First-principles data

Ca3IrAl3Si2 in P-62m by r2SCAN => modulus of rigidity 49.3 GPa, Young's modulus (Y) 123 GPa, Poisson ratio (ν) 0.24, crystallographic density D_x 4.19 g/cc, modulus of hydrostatic compression 79.0 GPa, universal elastic anisotropy (A_U) 0.54